Computed values

formula & case & theory & result \\
\hline
hydroxylated α-Al$_{2}$O$_{3}$(0001) (15.3 bridging OH nm⁻²) & reaction O-H* + (O)2Ta(NtBu)(NEt2)* → (O)3Ta(NtBu)* + HNEt2 (later ligand exchange; following O-H* + Ta(NtBu)(NEt2)3 → O-Ta(NtBu)(NEt2)2* + HNEt2 and then O-H* + O-Ta(NtBu)(NEt2)2* → (O)2Ta(NtBu)(NEt2)* + HNEt2; the grafted Ta is bonded to two O and one OH of the surface), 1.37 nm² cell & r2SCAN+rVV10 & saddle-point distance R(H···N) of the bond formed in the reaction 1.36 angstrom; TS bond length of the scissile O-H bond 1.18 angstrom; TS bond length of the scissile Ta-N bond 2.17 angstrom; lower limit on ν$_{i}$ of the TS imaginary mode 983 cm-1 \\
hydroxylated monoclinic ZrO$_{2}$(-111) with 2.3 terminal OH, 2.3 bridging OH and 2.3 H$_{2}$O per nm² & reaction O-H* + Sn(NMe2)4 → O-Sn(NMe2)3* + HNMe2 (first ligand exchange), 1.33 nm² cell & r2SCAN+rVV10 & R(H-N) in the transition-state geometry, new bond 1.29 angstrom; R(Sn-O) in the transition-state geometry, new bond 2.14 angstrom; d(O–H) at the TS (bond cleaved) 1.21 angstrom; d(Sn–N) at the TS (bond cleaved) 2.14 angstrom; minimum possible magnitude of the imaginary frequency at the saddle point 671 cm-1 \\
InN (11-20) surface, otherwise clean & reaction NH2* → NH* + H* (decomposition of an adsorbed fragment; the group's H moves to a surface N atom that is three or more bonds from its site, and its N atom bonds to a surface In atom that is two bonds from its site) at two bonded surface atoms (In-NH2 and N-H), 1.40 nm² cell & r2SCAN+rVV10 & R(H-N) in the transition-state geometry, new bond 1.22 angstrom; R(N-In) in the transition-state geometry, new bond 2.34 angstrom; d(N–H) at the TS (bond cleaved) 1.39 angstrom; minimum possible magnitude of the imaginary frequency at the saddle point 1235 cm-1 \\
β-Si$_{3}$N$_{4}$(0001) with 6.0 surface NH$_{2}$ and 6.0 surface NH species per square nanometre & reaction N-Zr(NEtMe)3* + NH3 → N-Zr(NH2)(NEtMe)2* + HNEtMe (co-reactant's ligand exchange; following N-H* + Zr(NEtMe)4 → N-Zr(NEtMe)3* + HNEtMe; the grafted Zr is bonded to one NH and one NH2 of the surface), 1.50 nm² cell & r2SCAN+rVV10 & R(H-N) in the transition-state geometry, new bond 1.27 angstrom; R(Zr-N) in the transition-state geometry, new bond 2.35 angstrom; d(N–H) at the TS (bond cleaved) 1.34 angstrom; d(Zr–N) at the TS (bond cleaved) 2.32 angstrom; minimum possible magnitude of the imaginary frequency at the saddle point 1154 cm-1 \\